Simulation summary

[r²SCAN] SrTiTeO6 (space group P312): net magnetic moment = 0.0 μB/atom
[r2SCAN+U] K2MgCrF6 (space group P4/mbm) (remark: the magnetic order is undecided): net magnetic moment = 0.4 μB/atom
[r²SCAN] LiBeAlO3 (space group P6_3mc): net magnetic moment = 0.0 μB/atom
[r2SCAN+U+rVV10] VRe2O9 (space group Cmc2_1): net magnetic moment = 0.0 μB/atom